Simulation summary

low-cristobalite SiO2(101) with 4.9 single silanol groups per square nanometre, reaction O-Ni(C5H5)* + N2H4 → O-Ni(NHNH2)* + CpH (co-reactant's ligand exchange; following O-H* + NiCp2 → O-Ni(C5H5)* + CpH; the grafted Ni is bonded to one O of the surface), 1.63 nm² cell / r2SCAN+rVV10 (remark: this method missed its lab check on barriers) / activation energy with respect to the adsorbed reactant: 1.60 eV / ETS − E(separated reactants): 0.34 eV / reverse reaction barrier relative to the adsorbed product state: 0.09 eV / max(Ej − Ei) over all states i and later states j of the reaction path, including the desorbed state: 1.77 eV